Calculated properties

We ran MS2 on the NiAs-type VP (10-10) surface (5.4 Å thick) (remark: doubtful: it includes the strain energy of another functional's geometry) and found that its γ_surf is 1.78 J m-2.
When the (100) surface of LaFeSi (P4/nmm) (16.2 Å film) is calculated with DFT-PBE (remark: doubtful: it includes the strain energy of another functional's geometry), the γ_surf is 1.48 J m-2.